amorphous SiO2 with 4.1 OH/nm², band of the bend of OH bonded to Si (mixed with the motion of the slab's own bonds; the higher in wavenumber of 2 such; one mode per cell) at the reacting site before the step O-H* + SiCl4 → O-SiCl3* + HCl, 1.5 nm² cell; r²SCAN+rVV10 (remark: not checked against measurements; one small patch, and a learned potential made the glass; less sure, as it couples to atoms that were held); infrared intensity (per cell, field normal to the surface) 79 km/mol
the aqueous conversion of [CrO2(C3H3O4)(OH)(H2O)] (trigonal bipyramidal, singlet, ligand bound by 1 carboxyl O, protonated at carboxyl O) to [CrO3(C3H4O4)] (tetrahedral, singlet, ligand bound by 1 carboxyl O, protonated at carboxyl O ×2), balanced by liquid water; ligand, in any protonation state: malonate; ωB97M-V/SMD//B3LYP-D4 with 12 explicit outer waters and a learned potential's vibrations (remark: not checked against measurements; unsure by about 10 kJ/mol; a species may have a lower form); standard Gibbs energy change at 25 °C 19.0 kJ/mol
single silicon atom on the (110) face of silver; r²SCAN+rVV10 (remark: not checked against measurements); adsorption energy from the free atom (negative if bound) -4.271 eV
hafnium nitride (space group Fm-3m, #225), unsupported Ø 0.76 nm nanowire with [100] axial orientation, made, 18 atoms per repeat, as Hf9N9, 300 K, current along the wire; PBEsol on rescaled r²SCAN geometries (remark: not checked against measurements); ballistic conductance (Fermi level shifted by -0.2 eV) 5.10 G₀; ballistic conductance (Fermi level shifted by -0.1 eV) 5.85 G₀; ballistic conductance (Fermi level shifted by +0.1 eV) 8.31 G₀; ballistic conductance (Fermi level shifted by +0.2 eV) 9.60 G₀
uncharged aqueous species [Ce(C2H5O7P2)(OH)(H2O)4], dodecahedral, singlet, ligand bound by 3 phosphoryl O, protonated at alcohol O and phosphoryl O; ligand, in any protonation state: 1-hydroxyethane-1,1-diphosphonate; B3LYP-D4/C-PCM with no outer waters; O-H bond length of the most positive H 0.971 Å; zero-point energy 535.5 kJ/mol; coordination number of Ce 8
Ta2O5 (amorphous), reaction Ta-O + CH3OH → Ta-OCH3 + H-O of one molecule with one Ta-O bond, at one 2.11 Å bond picked as typical, with the attacked Ta bonded to 6 O, and the leaving O to 3 Ta at angles of 104° and 127° to the bond; r²SCAN on r²SCAN+rVV10 geometries (remark: the same calculation in r2SCAN+rVV10 missed its lab check on reaction energies; a learned potential made the glass; other bonds change too; the search is unsure in glasses with a metal; the attacked bond doesn't fully break; includes a lasting rearrangement of the glass); reaction energy (from the free gas and the empty glass, negative if favourable) 2.06 eV
freestanding (0001)-oriented film of wurtzite ZnO (P63mc, 6 cation layers thick), 2×2 cell, with 4 × (Cl⁻ added on the positive face and H⁺ added on the negative face) per 36 Å² cell; one-shot HSE06 on r²SCAN+rVV10 orbitals and geometries (remark: not checked against measurements; some molecules are loosely bound and turn easily; sensitive to the arrangement of H; the k-mesh can miss a band edge); electron affinity (from the bulk band edge, polarization's positive face) 5.83 eV; electron affinity (from the bulk band edge, polarization's negative face) 2.68 eV
As-doped InGaZnO4 (R3m, 11.1% of Ga sites substituted, 1.4×10²¹ cm⁻³), crystal with Ga and Zn in separate layers, periodic array of neutral dopants, at the undoped r2SCAN lattice, site symmetry m, no spin-orbit coupling; LAK on r²SCAN geometries (remark: not checked against measurements; another form is close in energy, and other methods may prefer it); calculated mean energy of the impurity band in the gap (above the valence band edge) 1.29 eV; calculated bottom of the impurity band in the gap (above the valence band edge) 0.92 eV; calculated top of the impurity band in the gap (above the valence band edge) 1.39 eV; filling of the impurity band in the gap 100 %; share on As of the impurity band in the gap 24 %; share on As's neighbors of the impurity band in the gap 55 %
strontium and niobium co-doped tetragonal-phase ZrO2 (P42/nmc), at 6.25% and 12.5% of cation sites, respectively, stress-free, one quasi-random Zr26Nb4Sr2O64 cell; GGA-PBEsol (remark: not checked against measurements; the tetragonal cell is distorted, and is tetragonal only on average); calculated band gap (counting any defect levels) 3.2 eV
surface reaction SiH3CH3_ad → SiH2CH3_ad + H_ad on Si-terminated Mo3Si(110) in the presence of 7.4 coadsorbed Br per nm², 1.35 nm² cell; harmonic transition-state theory on rev-vdW-DF2 (remark: this method missed its lab check on clean surfaces' barriers; the layer rearranges into a higher form than its reference, and a lower one may exist); log10 of the forward rate constant in s⁻¹ (200 °C) 1.3; log10 of the forward rate constant in s⁻¹ (300 °C) 2.9; log10 of the forward rate constant in s⁻¹ (400 °C) 4.1; log10 of the backward rate constant in s⁻¹ (300 °C, per site at unit coverages) 7.3; log10 of the reaction probability per collision from the gas (300 °C, if the layer doesn't block it) -10.0
surface reaction SiCl4_ad → SiCl3_ad + Cl_ad on Si-terminated NbSi2(10-12) in the presence of 5.2 coadsorbed I per nm², 1.53 nm² cell; harmonic transition-state theory on RPBE//rev-vdW-DF2 (remark: the surface itself rearranges; may be too fast, as any rise to the separated fragments isn't counted); log10 of the reaction probability per collision from the gas (300 °C, if the layer doesn't block it) -24.8
sandwich of non-crystalline Al2O3 between TaN(001) slabs (oxygen content raised by 4.8 atoms per nm²), Al atom (bonded to 5 O at 1.93 to 2.13 Å and 1 C at 1.94 Å; bonded to the added C; 4.0 Å into the amorphous Al2O3 from the electrode's outer plane) at C on O's site (2.1 Å into the amorphous Al2O3 from the electrode's outer plane) in a stack; PBEsol ΔSCF on r²SCAN geometries (remark: atoms' shifts narrowly missed their lab check; one small model of the interface; the stack has a lower, rebuilt form; the shift's zero is unsure by a few tenths of an eV; the frozen core made Al's shifts 12% off in test molecules); core-level Al 2p binding-energy shift (relative to the mean line 3 to 5.5 Å from the metal in the amorphous Al2O3 without the defect) -0.85 eV; initial-state part of the Al 2p shift (relative to the mean line 3 to 5.5 Å from the metal in the amorphous Al2O3 without the defect) -0.44 eV; final-state (screening) part of the Al 2p shift (relative to the mean line 3 to 5.5 Å from the metal in the amorphous Al2O3 without the defect) -0.41 eV
bare Ge(100) slab with p(2×2) dimer buckling, Si atom (bonded to 3 H and N) of intact adsorbed SiH3(NiPr2), coverage 0.78 per nm²; r²SCAN ΔSCF on r²SCAN+rVV10 geometries (remark: its lab check passed, but had no case like this); core-level Si 2p3/2 binding energy (from the vacuum level of the adsorbate-free surface, calibrated to one measured line) 106.03 eV
cubic Y2O3 (space group Ia-3), Sb on Y's site, on the Y site with 6 O neighbours at a mean 2.28 Å, net spin 1 μB at charge -3 and 0 μB at charge -4; HISS (remark: it has rearranged away from the named sites; one charge is never the lowest (negative U); the same atoms are lower as another defect; such values missed their lab check); vertical photoionization energy (electron release from charge -4) 1.77 eV
indium nitride, gold in an interstitial position (Au(i)); DD-RSH-CAM (remark: a lower state may be missing; a further charge may be stable; this method missed its lab check); highest stable charge 1 e; lowest stable charge 0.00 e
amorphous Si3N4 with 4.3 NH2 and 4.3 NH per nm², etch step (*N)2(*NH)Si(NH2) + HF(g) → (*N)(*NH)SiF(NH2) + *NH (HF breaking the Si-N back bond (to *N)), at the Si that starts bonded to N at 1.71, N at 1.71, N at 1.81 and N at 1.85 Å, whose 1.85 Å bond breaks, 1.16 nm² cell; r²SCAN+rVV10 (remark: not checked against measurements; its edge-sharing tetrahedra may be unusually reactive; one patch of a glass that a learned potential made; one site of one small amorphous model; the surface is metastable, as it has a lower form); reaction energy (from the separated reactants to the product) -2.28 eV
gallium nitride, phosphorus–lithium defect pair (P(N)–Li(Ga)), in its lowest form at each charge; DD-r²SCAN (remark: not checked against measurements); relaxation volume (charge -2, Fermi level at the valence band top) 13.7 Å³; relaxation volume (charge -2, Fermi level at the conduction band bottom) 1.7 Å³; slope of the formation energy with tensile biaxial strain in the (001) plane (charge -2, Fermi level at the valence band top) -238 meV/%; slope of the formation energy with tensile strain under uniaxial stress along [100] (charge -2, Fermi level at the valence band top) -80 meV/%
4H-silicon carbide, oxygen–magnesium defect pair (O(i)–Mg(Si)), 4H polytype, charge -1, spin 1/2, on the quasi-cubic site of Si, about Cs symmetry, nucleus: O with 1 C at 1.35 Å, 1 Si at 1.63 Å and 1 Mg at 1.94 Å, part of the defect, 1.35 Å from the atom with the most spin; r²SCAN on HSE06 geometries (remark: in a test radical the isotropic part was over 25% off the all-electron value); isotropic ¹⁷O hyperfine coupling a -35.4 MHz; axial ¹⁷O hyperfine coupling b (A∥ = a + 2b) -16.0 MHz
P21/c HfO2 with 6.25% of the cations replaced by Ca and 12.5% by Ta, stress-free, one quasi-random Hf26Ta4Ca2O64 cell; r²SCAN+rVV10; mean Bader charge of Ta 3.02 e; mean Bader charge of Hf 2.72 e; mean Bader charge of Ca 1.57 e; mean Bader charge of O -1.34 e
non-crystalline In–Ga–Zn oxide with [In]:[Ga]:[Zn] = 5:1:6, Ga atom (with a share of the trapped electrons; neighbours O at 1.84, 1.86 and 1.94 Å; nearest metal Zn at 2.65 Å; 1.41 Å from the defect) at an O vacancy (charge 0; the missing O was bonded to 1 In, 1 Ga and 2 Zn; nearest metals Ga at 1.4 Å, Zn at 1.6 Å, Zn at 1.7 Å, In at 2.7 Å and Zn at 3.3 Å); LAK ΔSCF on r²SCAN geometries (remark: not checked against measurements; a learned potential made the glass); core-level Ga 2p binding-energy shift (relative to its element's mean in the defect-free film) 0.02 eV
interstitial N2 in amorphous InGaZnO_x (In:Ga:Zn = 10:1:1), mean over sites beside voids; r²SCAN + transition-state theory (remark: a learned potential made the glass; not checked against measurements; a lower hop is often missed; one hop doesn't show how mobile it is); log10 of the lowest-barrier hop's rate per second (charge 0, N2 moves to another place, at 100 °C) -6.1; log10 of the lowest-barrier hop's rate per second (charge 0, N2 moves to another place, at 250 °C) -0.7; log10 of the lowest-barrier hop's rate per second (charge 0, N2 moves to another place, at 400 °C) 2.2
amorphous indium zinc oxide with an atomic In:Zn ratio of 2:1, In atom (bonded to 5 O at 2.08 to 2.19 Å), defect-free, quenched sample 5; LAK on r²SCAN geometries (remark: such values missed their lab check, which had only other elements; a learned potential made the glass; the sign means little, as η is near 1); quadrupole coupling C_Q of ¹¹⁵In -154 MHz
cation-codoped polar orthorhombic Hf0.5Zr0.5O2 containing Y (9.38% of cation sites) and V (9.38% of cation sites), stress-free, one quasi-random Hf13Zr13Y3V3O64 cell, single domain, axis 1 the long one and 3 along the polarization as counted from fluorite; HSE (remark: not checked against measurements; the polar phase is strongly distorted; uncertain, as one strain is very soft); piezoelectric constant d31 -11.4 pm/V; piezoelectric constant d32 -3.7 pm/V; piezoelectric constant d15 -56.0 pm/V; piezoelectric constant d24 14.7 pm/V
gas-phase abstraction Rh(Me-amd)(CO)2 + Cl → Rh(CH3NC(CH3)NCH2)(CO)2 + HCl, Me-amd: N,N'-dimethylacetamidinate; ωB97M-V//ωB97X-D3(BJ); Eckart tunneling factor at the highest transition state (100 °C) 1; Eckart tunneling factor at the highest transition state (200 °C) 1; Eckart tunneling factor at the highest transition state (300 °C) 1; Eckart tunneling factor at the highest transition state (400 °C) 1